| crystal | method | remark | result |
|---|---|---|---|
| W in place of one Si atom 2.5 Å below the Si-terminated tetragonal WSi2(112) surface | rev-vdW-DF2 | - | height of W relative to the top atomic plane of the clean surface -2.38 Å; off-site displacement of W 0.28 Å; nearest-neighbor W–Si distance 2.56 Å; r(W–W) to the nearest neighbouring W atom 2.57 Å; W Bader charge 0.28 e; maximum host-atom displacement 0.51 Å |
| gas-phase dissociative electron attachment e⁻ + BMe(NMe2)2 → B(NMe2)2 + CH3⁻ | B2GP-PLYP-D3(BJ)//ωB97X-D3(BJ) | not checked against measurements | thermodynamic threshold energy at 0 K 4.22 eV |